First-principles data

RbK2Bi in Fm-3m
functional: r²SCAN+rVV10
rubidium 4p occupation number per atom: 6.0
occupied Rb 4p band center relative to the valence band maximum: -12.78 eV
potassium 3p occupation number per atom: 6.0
occupied K 3p band center relative to the valence band maximum: -14.79 eV
bismuth 6s occupation number per atom: 1.8
occupied Bi 6s band center relative to the valence band maximum: -8.96 eV

C4H12F6N10Si in P-1
functional: r²SCAN+rVV10
hydrogen 1s occupation number per atom: 0.4
occupied H 1s band center relative to the valence band maximum: -8.47 eV
fluorine 2p occupation number per atom: 5.6
occupied F 2p band center relative to the valence band maximum: -5.01 eV

Rb4TlNp3Se8 in R-3m
functional: r²SCAN+rVV10
rubidium 4p occupation number per atom: 6.0
occupied Rb 4p band center relative to the Fermi level: -11.39 eV
thallium 6s occupation number per atom: 1.7
occupied Tl 6s band center relative to the Fermi level: -4.45 eV
thallium 6p occupation number per atom: 1.2
neptunium 6d occupation number per atom: 2.0

C16H12Cl2CuN2O6 in P-1
functional: r²SCAN+rVV10
nitrogen 2p occupation number per atom: 3.5
occupied N 2p band center relative to the valence band maximum: -5.39 eV
hydrogen 1s occupation number per atom: 0.6
occupied H 1s band center relative to the valence band maximum: -6.54 eV
copper 3d occupation number per atom: 9.3
occupied Cu 3d band center relative to the valence band maximum: -2.32 eV

CoSbS in Pca21
functional: r2SCAN meta-GGA
cobalt 3d occupation number per atom: 7.9
occupied Co 3d band center relative to the valence band maximum: -1.39 eV
antimony 5s occupation number per atom: 1.7
occupied Sb 5s band center relative to the valence band maximum: -9.07 eV
antimony 5p occupation number per atom: 3.1
occupied Sb 5p band center relative to the valence band maximum: -3.47 eV

CaSnSb in P4/nmm
functional: r²SCAN+rVV10
tin 5s occupation number per atom: 1.6
occupied Sn 5s band center relative to the Fermi level: -7.16 eV
tin 5p occupation number per atom: 2.6
antimony 5s occupation number per atom: 1.7
occupied Sb 5s band center relative to the Fermi level: -8.95 eV
antimony 5p occupation number per atom: 4.4

Th(HSO4)2(SO4) in P-1
functional: r2SCAN meta-GGA
sulfur 3p occupation number per atom: 1.2
occupied S 3p band center relative to the valence band maximum: -6.34 eV
oxygen 2p occupation number per atom: 4.8
occupied O 2p band center relative to the valence band maximum: -3.04 eV

LaY5Ag6 in Cmmm
functional: r2SCAN meta-GGA
silver 4d occupation number per atom: 9.7
occupied Ag 4d band center relative to the Fermi level: -5.20 eV

KCuMnCl6 in C2
functional: r²SCAN+U+rVV10
potassium 3p occupation number per atom: 6.0
occupied K 3p band center relative to the valence band maximum: -11.55 eV
copper 3d occupation number per atom: 9.3
occupied Cu 3d band center relative to the valence band maximum: -3.33 eV
manganese 3d occupation number per atom: 5.1
occupied Mn 3d band center relative to the valence band maximum: -3.52 eV

MgTa4Pt5 in P4/mmm
functional: r2SCAN meta-GGA
tantalum 5d occupation number per atom: 4.0
occupied Ta 5d band center relative to the Fermi level: -2.86 eV
platinum 5d occupation number per atom: 8.9
occupied Pt 5d band center relative to the Fermi level: -4.33 eV

Sc2Pd3Ag3 in P63/mmc
functional: r2SCAN meta-GGA
scandium 3d occupation number per atom: 1.7
occupied Sc 3d band center relative to the Fermi level: -3.04 eV
palladium 4d occupation number per atom: 9.4
occupied Pd 4d band center relative to the Fermi level: -3.43 eV
silver 4d occupation number per atom: 9.8
occupied Ag 4d band center relative to the Fermi level: -5.75 eV

Y2Mg3Ni2 in Cmmm
functional: r2SCAN meta-GGA
yttrium 4d occupation number per atom: 2.4
occupied Y 4d band center relative to the Fermi level: -2.03 eV
nickel 3d occupation number per atom: 8.9
occupied Ni 3d band center relative to the Fermi level: -1.92 eV

Ni10GeB3 in Fm-3m
functional: r2SCAN meta-GGA
boron 2p occupation number per atom: 2.8
occupied B 2p band center relative to the Fermi level: -4.75 eV

LaNi2Ag3 in P6/mmm
functional: r2SCAN meta-GGA
lanthanum 5d occupation number per atom: 2.3
occupied La 5d band center relative to the Fermi level: -2.49 eV
lanthanum 4f occupation number per atom: 0.2
occupied La 4f band center relative to the Fermi level: -1.65 eV
nickel 3d occupation number per atom: 9.0
occupied Ni 3d band center relative to the Fermi level: -1.19 eV

MgHf2MnIr2Al2 in P-4m2
functional: r2SCAN meta-GGA
hafnium 5d occupation number per atom: 3.4
occupied Hf 5d band center relative to the Fermi level: -3.00 eV
manganese 3d occupation number per atom: 5.6
occupied Mn 3d band center relative to the Fermi level: -3.34 eV
iridium 5d occupation number per atom: 8.0
occupied Ir 5d band center relative to the Fermi level: -3.49 eV

Ti3Pt2In3 in P-62m
functional: r2SCAN meta-GGA
titanium 3d occupation number per atom: 2.9
occupied Ti 3d band center relative to the Fermi level: -2.07 eV
platinum 5d occupation number per atom: 8.9
occupied Pt 5d band center relative to the Fermi level: -4.17 eV
indium 5s occupation number per atom: 1.1
occupied In 5s band center relative to the Fermi level: -6.27 eV

Ba2Pd2In in Fdd2
functional: r2SCAN meta-GGA
barium 5p occupation number per atom: 6.0
occupied Ba 5p band center relative to the Fermi level: -13.95 eV
palladium 4d occupation number per atom: 9.6
occupied Pd 4d band center relative to the Fermi level: -2.68 eV
indium 5s occupation number per atom: 1.5
occupied In 5s band center relative to the Fermi level: -5.51 eV

YCo3Al2 in P6/mmm
functional: r2SCAN meta-GGA
yttrium 4d occupation number per atom: 2.2
occupied Y 4d band center relative to the Fermi level: -2.58 eV
cobalt 3d occupation number per atom: 7.9
occupied Co 3d band center relative to the Fermi level: -2.30 eV
aluminum 3p occupation number per atom: 2.4
occupied Al 3p band center relative to the Fermi level: -3.40 eV

Sc2CrCo3 in P63/mmc
functional: r2SCAN meta-GGA
scandium 3d occupation number per atom: 1.9
occupied Sc 3d band center relative to the Fermi level: -1.96 eV
chromium 3d occupation number per atom: 5.1
occupied Cr 3d band center relative to the Fermi level: -2.04 eV
cobalt 3d occupation number per atom: 7.8
occupied Co 3d band center relative to the Fermi level: -2.46 eV

KTlSn2F6 in C2/c
functional: r2SCAN meta-GGA
potassium 3p occupation number per atom: 6.0
occupied K 3p band center relative to the valence band maximum: -11.44 eV
thallium 6s occupation number per atom: 1.8
occupied Tl 6s band center relative to the valence band maximum: -3.05 eV
thallium 6p occupation number per atom: 0.6
occupied Tl 6p band center relative to the valence band maximum: -2.77 eV

Sc4PdZnAl2 in R-3m
functional: r2SCAN meta-GGA
aluminum 3p occupation number per atom: 2.8
occupied Al 3p band center relative to the Fermi level: -2.22 eV

CaYCo2Si4 in Amm2
functional: r2SCAN meta-GGA
yttrium 4d occupation number per atom: 2.2
occupied Y 4d band center relative to the Fermi level: -2.89 eV
cobalt 3d occupation number per atom: 8.1
occupied Co 3d band center relative to the Fermi level: -1.72 eV
silicon 3p occupation number per atom: 3.0
occupied Si 3p band center relative to the Fermi level: -3.44 eV

BaV2O5(SeO3) in Pnma
functional: r2SCAN meta-GGA
barium 5p occupation number per atom: 6.0
occupied Ba 5p band center relative to the valence band maximum: -9.93 eV
vanadium 3d occupation number per atom: 2.9
occupied V 3d band center relative to the valence band maximum: -3.18 eV
selenium 4p occupation number per atom: 2.1
occupied Se 4p band center relative to the valence band maximum: -4.46 eV

NbRuAu in Cmcm
functional: r2SCAN meta-GGA
niobium 4d occupation number per atom: 4.1
occupied Nb 4d band center relative to the Fermi level: -2.93 eV
ruthenium 4d occupation number per atom: 7.3
occupied Ru 4d band center relative to the Fermi level: -2.83 eV
gold 5d occupation number per atom: 9.6
occupied Au 5d band center relative to the Fermi level: -5.13 eV

Ba2Pd4PtSn3 in P-4m2
functional: r2SCAN meta-GGA
barium 5p occupation number per atom: 6.0
occupied Ba 5p band center relative to the Fermi level: -13.31 eV
palladium 4d occupation number per atom: 9.4
occupied Pd 4d band center relative to the Fermi level: -3.04 eV
platinum 5d occupation number per atom: 9.3
occupied Pt 5d band center relative to the Fermi level: -2.27 eV

Fe4Ni15As in P4/mmm
functional: r2SCAN meta-GGA
iron 3d occupation number per atom: 6.6
occupied Fe 3d band center relative to the Fermi level: -3.87 eV
nickel 3d occupation number per atom: 8.8
occupied Ni 3d band center relative to the Fermi level: -2.46 eV
arsenic 4s occupation number per atom: 1.7
occupied As 4s band center relative to the Fermi level: -12.62 eV

CaV5O7 in P21/m
functional: r²SCAN+U
vanadium 3d occupation number per atom: 3.4
occupied V 3d band center relative to the valence band maximum: -2.39 eV
oxygen 2p occupation number per atom: 5.1
occupied O 2p band center relative to the valence band maximum: -5.48 eV

BaAg2GeAs in I4mm
functional: r2SCAN meta-GGA
germanium 4p occupation number per atom: 3.4
occupied Ge 4p band center relative to the Fermi level: -2.72 eV
arsenic 4s occupation number per atom: 1.8
occupied As 4s band center relative to the Fermi level: -10.82 eV
arsenic 4p occupation number per atom: 4.2
occupied As 4p band center relative to the Fermi level: -2.86 eV

La3AgAl2 in P4/mmm
functional: r2SCAN meta-GGA
aluminum 3p occupation number per atom: 1.9
occupied Al 3p band center relative to the Fermi level: -1.35 eV

Gd2SiO5 in P21/c
functional: r2SCAN meta-GGA
oxygen 2p occupation number per atom: 5.0
occupied O 2p band center relative to the valence band maximum: -2.07 eV

Ba2Ti3Ta4O18 in P21/c
functional: r2SCAN meta-GGA
barium 5p occupation number per atom: 5.9
occupied Ba 5p band center relative to the valence band maximum: -10.12 eV
titanium 3d occupation number per atom: 1.9
occupied Ti 3d band center relative to the valence band maximum: -2.86 eV
tantalum 5d occupation number per atom: 2.3
occupied Ta 5d band center relative to the valence band maximum: -3.48 eV

C13H9N4S3 in P-1
functional: r²SCAN+rVV10
sulfur 3p occupation number per atom: 3.6
occupied S 3p band center relative to the valence band maximum: -5.08 eV